[PET-OMat-S (machine-learned potential)] Y2Sc2Ag7Hg (space group P1) (remark: doubtful: the cell and its end members may not have kept one structure): mixing energy relative to YScAg4 and YScHg4 in the C2/m structure = -6.422 meV per atom